Task: estimate the PBEsol+DMFT result for CoGe2 [I4/mcm].
Answer: largest lasting moment of a d shell in the paramagnet 0.097 μB, largest instantaneous moment of a d shell 1.378 μB and mass enhancement of the quasiparticles 1.248

Task: estimate the PBEsol+DMFT result for trigonal Ni$_2$PtAl$_3$ [#156].
Answer: largest lasting moment of a d shell in the paramagnet 0.090 μB, largest instantaneous moment of a d shell 0.980 μB and mass enhancement of the quasiparticles 1.208

Task: estimate the PBEsol+DMFT result for tetragonal ZrVCu$_2$Si$_4$ [#99].
Answer: largest lasting moment of a d shell in the paramagnet 0.144 μB, largest instantaneous moment of a d shell 1.837 μB and mass enhancement of the quasiparticles 1.111

Q: What does PBEsol+DMFT give for D03-ordered triiron aluminide (ε = -3.6% along [111], all other strain components zero)?
A: The largest lasting moment of a d shell in the paramagnet is 2.145 μB and the largest instantaneous moment of a d shell is 2.494 μB.

Task: estimate the PBEsol+DMFT result for rhombohedral Sc$_4$AgNi$_2$Zn [#166].
Answer: largest lasting moment of a d shell in the paramagnet 0.080 μB, largest instantaneous moment of a d shell 1.018 μB and mass enhancement of the quasiparticles 1.113

Task: estimate the PBEsol+DMFT result for orthorhombic Hf$_2$TiFe$_4$Ge$_4$ [#71].
Answer: largest lasting moment of a d shell in the paramagnet 0.592 μB, largest instantaneous moment of a d shell 1.826 μB and mass enhancement of the quasiparticles 1.621

Q: What does PBEsol+DMFT give for monoclinic MnIrO$_4$ [#10]?
A: The largest lasting moment of a d shell in the paramagnet is 3.062 μB and the largest instantaneous moment of a d shell is 3.256 μB.

Q: What does PBEsol+DMFT give for orthorhombic MnAu$_5$ [#59] (biaxial ε$_∥$ = +2.4%, (100) plane)?
A: The largest lasting moment of a d shell in the paramagnet is 3.903 μB and the largest instantaneous moment of a d shell is 3.982 μB.